DFT results

hydroxylated α-cristobalite SiO$_{2}$(101) (single silanols, 4.9 OH/nm²), band of the symmetric Ru-C stretch of CH bonded to two C and Ru (one mode per cell) at the reacting site before the step O-Ru(C5H5)* + HCOOH → O-Ru(O2CH)* + CpH (earlier: RuCp2 binds at O-H and loses Cp as CpH), 1.6 nm² cell by r2SCAN+rVV10 (remark: not checked against measurements; less sure, as it couples to atoms that were held) → infrared intensity (per cell, field normal to the surface) 8.3 km/mol
bare α-Al2O3(0001), band of the rock of CH3 bonded to Si (mixed with the Si-C stretch of CH3 bonded to Si; antisymmetric Si-C stretch of CH3 bonded to Si; the 4th highest in wavenumber of 4 such; 2 modes per cell) at the reacting site after the step SiMe3Cl → SiMe3* + Cl*, 1.4 nm² cell by DFT (PBEsol) (remark: not checked against measurements; other bonds also changed, which the equation doesn't show; the product may have lower forms; rough, from few k-points) → infrared intensity (per cell, summed over both in-plane directions) 66 km/mol
a-InGaZnO$_{4}$ with 6.9 surface OH sites per nm², band of the O-H stretch of OH bonded to Ga (one mode per cell) at the reacting site before the step O-H* + O-AlMe2* → (O)2AlMe* + CH4 (earlier: AlMe3 monomer binds at O-H and loses Me as CH4), 1.2 nm² cell by r2SCAN+rVV10 (remark: not checked against measurements; one small patch, and a learned potential made the glass; noisy force constants) → infrared intensity (per cell, field normal to the surface) 3.7 km/mol
clean (100) face of silicon with p(2×2)-ordered buckled dimers, band of the antisymmetric N-C stretch of CH3 bonded to N (the highest in wavenumber of 3 such; one mode per cell) at the reacting site after the step HfCp(NMe2)3 → Hf(C5H5)(NMe2)2* + NMe2*, 1.2 nm² cell by DFT (PBEsol) (remark: not checked against measurements; the product may have lower forms; rough, from few k-points) → infrared intensity (per cell, summed over both in-plane directions) 190 km/mol
β-Si3N4(0001) with 6.0 NH2 and 6.0 NH per nm², band of the antisymmetric N-H stretch of NH2 bonded to Hf (3 modes per cell) at the reacting site after the step N-HfCl(NH2)2* + NH3 → N-Hf(NH2)3* + HCl (earlier: HfCl4 binds at N-H and loses Cl as HCl, then NH3 replaces the grafted group's Cl with NH2, releasing HCl (twice)), 1.5 nm² cell by r2SCAN+rVV10 (remark: not checked against measurements; the product may have lower forms) → infrared intensity (per cell, field normal to the surface) 0.0 km/mol
clean InAs(110) slab, band of the Mo-Cl stretch of Cl bonded to Mo (one mode per cell) at the reacting site after the step MoO2Cl2 → MoO2Cl* + Cl*, 1.6 nm² cell by DFT (PBEsol) (remark: not checked against measurements; the product may have lower forms; rough, from few k-points) → infrared intensity (per cell, summed over both in-plane directions) 1.3 km/mol
clean AlN(10$\bar{1}$0) slab, band of the C-H stretch of CH3 bonded to N (the 5th highest in wavenumber of 6 such; one mode per cell) at the reacting site after the step Hf(NMe2)4 → Hf(NMe2)3* + NMe2*, 0.9 nm² cell by DFT (PBEsol) (remark: not checked against measurements; the product may have lower forms) → infrared intensity (per cell, field normal to the surface) 0.2 km/mol
bare Ir(111), band of the antisymmetric C-H stretch of CH3 bonded to Ir (2 modes per cell) at the reacting site before the step Me* → CH2* + H* (earlier: Me is adsorbed alone), 1.0 nm² cell by DFT (PBEsol) (remark: not checked against measurements) → infrared intensity (per cell, field normal to the surface) 0.0 km/mol